Calculated properties

PET-OMAD-S+D3(BJ) (machine-learned potential) predicts that AlBrI2 (P-1) (remark: without LO-TO splitting) has a highest phonon wavenumber at q = 0 (without LO–TO splitting) of 421 cm-1.
r2SCAN gives PbSn2Si (I-42d, no. 122) (uniaxially strained by +2% along [110]) (remark: without LO-TO splitting) a highest phonon wavenumber at q = 0 (without LO–TO splitting) of 318 cm-1.
r2SCAN predicts that InGa3PBi3 (Pmm2, no. 25) (remark: without LO-TO splitting) has a highest phonon wavenumber at q = 0 (without LO–TO splitting) of 286 cm-1.
LDA gives NiWF6 (R-3) (remark: without LO-TO splitting) a highest phonon wavenumber at q = 0 (without LO–TO splitting) of 611 cm-1.